First-principles data

Ir2Mo5Ti [No. 115], neutral Ir vacancy, 32-atom supercell, elemental reference states by PET-OMat-S (machine-learned potential) → defect formation energy 3.55 eV
Ir7Rh [Fm-3m], neutral Ir vacancy (next to 12 Ir), 32-atom cell, Rh-rich by hybrid DFT (HSE06) (remark: doubtful: it includes the strain energy of another functional's geometry) → defect formation energy 2.28 eV
Au4Ca3In2Zn2 [No. 164], neutral In-on-Au antisite defect (8-fold site), 33-atom supercell, elemental reference states by DFT-PBEsol (remark: doubtful) → defect formation energy 0.98 eV
CoFeGaTi [No. 216], neutral Fe-on-Co antisite defect, 32-atom supercell, elemental reference states by DFT (LDA) (remark: doubtful: it includes the strain energy of another functional's geometry) → defect formation energy 0.19 eV
Y2Ni4Ga3Si [P-4m2], neutral Ga-on-Ni antisite (site 1 of 3), 30-atom cell, from the pure elements by MACE-MPA-0 (machine-learned potential) → defect formation energy 0.10 eV
Mo3S3Te5W [No. 6], neutral Mo vacancy (site 3 of 3), 24-atom supercell, elemental reference states by PET-MAD-S 1.6 (machine-learned potential) (remark: doubtful: it includes the strain energy of another functional's geometry) → defect formation energy 3.87 eV
AsBr6Cs2Na [No. 225], neutral Br vacancy, 30-atom supercell, elemental reference states by PBEsol+D3(BJ) (remark: doubtful: it includes the strain energy of another functional's geometry) → defect formation energy 3.06 eV
In3Al3P4As2 [P3m1], neutral In vacancy (site 1 of 3), 36-atom cell, from the pure elements by DFT-PBEsol → defect formation energy 3.94 eV
La5AgTe8 [I-4], neutral Ag-on-Te antisite (site 1 of 2), 28-atom cell, from the pure elements by DFT-PBEsol → defect formation energy 2.40 eV
Al3Hf12Mg [No. 123], neutral Al-on-Hf antisite defect (site 2 of 5), 32-atom supercell, elemental reference states by PET-OMat-S (machine-learned potential) → defect formation energy -0.29 eV
Cu3Ga2Sc [No. 194], neutral H interstitial, 36-atom supercell, elemental reference states by DFT (r2SCAN) → defect formation energy -0.26 eV
Mg4ScZn5 [No. 123], neutral Zn vacancy (site 2 of 3), 40-atom supercell, elemental reference states by PET-MAD-S 1.6 (machine-learned potential) → defect formation energy 1.08 eV
ZrW2O8 (zirconium tungstate) [No. 31], neutral W-on-Zr antisite defect, 44-atom supercell, elemental reference states by MS-PBEl (remark: doubtful: it includes the strain energy of another functional's geometry) → defect formation energy 6.25 eV
AlSr3Zn3 [No. 2], neutral Zn-on-Sr antisite defect (7-fold site), 28-atom supercell, elemental reference states by DFT-PBEsol → defect formation energy 0.86 eV
Cd3Mg3S2Te4 [No. 1], neutral Mg vacancy (site 3 of 3), 36-atom supercell, elemental reference states by DFT-PBEsol → defect formation energy 3.99 eV
ordered Cs0.5K0.5O [No. 15], neutral Cs vacancy, 32-atom supercell, elemental reference states by SevenNet-0+D3(BJ) (machine-learned potential) (remark: doubtful: the cell's symmetry or starting geometry may have kept it from a lower structure) → defect formation energy 1.48 eV
AlIn3N8Sc4 [No. 6], neutral N interstitial, 32-atom supercell, elemental reference states by optPBE-vdW (remark: doubtful: it includes the strain energy of another functional's geometry) → defect formation energy 3.26 eV
Br6Cs2InNa [No. 225], neutral Cs interstitial, 30-atom supercell, elemental reference states by DFT (r2SCAN) → defect formation energy 0.06 eV
As2CuNiSr2 [No. 187], neutral Cu-on-As antisite defect (next to 3 Cu), 24-atom supercell, elemental reference states by hybrid DFT (HSE06) (remark: doubtful: it includes the strain energy of another functional's geometry) → defect formation energy 3.06 eV
TiTa3NbC5 [Cm], neutral C vacancy (next to 1 Nb and 5 Ta), 30-atom cell, from the pure elements by PET-OMat-S (machine-learned potential) → defect formation energy 0.33 eV
LiRhSe2 [No. 164], neutral Ar interstitial, 36-atom supercell, elemental reference states by hybrid DFT (HSE06) (remark: doubtful: it includes the strain energy of another functional's geometry) → defect formation energy 4.63 eV
CsGaSe2 [C2/c], neutral Se vacancy, 32-atom cell, from the pure elements by r²SCAN+D3(BJ)-ATM (remark: doubtful: it includes the strain energy of another functional's geometry) → defect formation energy 2.49 eV
ordered Sc0.5Al0.5N [No. 26], neutral Al interstitial, 32-atom supercell, elemental reference states by DFT (r2SCAN) (remark: doubtful: it includes the strain energy of another functional's geometry) → defect formation energy 4.93 eV
MoNb2Si8W [No. 35], neutral Si vacancy (next to 1 Mo, 1 Nb, 5 Si and 3 W), 36-atom supercell, elemental reference states by SG4 (remark: doubtful: it includes the strain energy of another functional's geometry) → defect formation energy 3.65 eV
C5GeSi6 [No. 21], neutral Si vacancy (4-fold site), 48-atom supercell, elemental reference states by r²SCAN+D3(BJ) (remark: doubtful: the cell isn't fully relaxed) → defect formation energy 6.02 eV
Al5Ni2TaTi2 [No. 127], neutral Al-on-Ti antisite defect, 40-atom supercell, elemental reference states by r²SCAN+rVV10 → defect formation energy 0.62 eV
CHf3N3Zr3 [No. 1], neutral Hf-on-Zr antisite defect (next to 2 C and 4 N), 30-atom supercell, elemental reference states by hybrid DFT (HSE06) (remark: doubtful: it includes the strain energy of another functional's geometry) → defect formation energy 0.15 eV
O6Pt2Sr [No. 162], neutral Pt vacancy, 27-atom supercell, elemental reference states by MACE-MPA-0 (machine-learned potential) → defect formation energy 6.51 eV
Y2Ni3ZnGa4 [P-4m2], neutral Ni vacancy (5-fold site), 30-atom cell, from the pure elements by r²SCAN+rVV10 (remark: doubtful: it includes the strain energy of another functional's geometry) → defect formation energy 1.01 eV
HfZrMnFe [F-43m], neutral Zr-on-Hf antisite, 32-atom cell, from the pure elements by SevenNet-l3i5 (machine-learned potential) → defect formation energy 0.27 eV
In2Al [Fddd], neutral Al-on-In antisite (13-fold site), 36-atom cell, In-rich by r²SCAN+D3(BJ)-ATM+SOC (remark: doubtful: it includes the strain energy of another functional's geometry) → defect formation energy 0.19 eV
HfMgSc14 [No. 123], neutral Sc vacancy (site 5 of 5), 32-atom supercell, elemental reference states by hybrid DFT (HSE06) (remark: doubtful: it includes the strain energy of another functional's geometry) → defect formation energy 1.81 eV